Calculated properties

r2SCAN+rVV10 predicts that Mg4Ni3 (space group C2/m, no. 12) has a density of states within about 0.2 eV of the Fermi level of 0.603 states/eV per atom.